A neutral Bi atom on Si's site in clean Si(001)-2×1, with its top layer of As (2.36 nm² cell) was studied in RPBE//r2SCAN+rVV10 (remark: r2SCAN+rVV10 missed its lab check), where its energy change on moving the atom from the ninth to the second layer equals -0.78 eV, its segregation energy to the 3rd atomic layer from the 9th, between the dimer rows (negative = energetically favored) equals -0.32 eV, its segregation energy from layer 9 to layer 4 (between dimer rows), negative if favorable equals -0.25 eV, its energy of the atom in the fourth layer under a dimer row relative to the ninth layer equals 0.27 eV and its ΔE(9→6), negative when favorable equals -0.01 eV.

A neutral Ga atom on Si's site in clean Si(001)-2×1 at an in-plane strain of +3.0% (surface cell area 2.51 nm²) was studied in r2SCAN+rVV10 (remark: this method missed its lab check; a bare dimer is flat rather than buckled in some state; a structure isn't fully relaxed; its electronic state is in doubt; on this stretched face a flat dimer may be lower; the reference has a trapped carrier, so it depends on that one's depth), where its energy change on moving the atom from the ninth to the second layer equals -0.70 eV.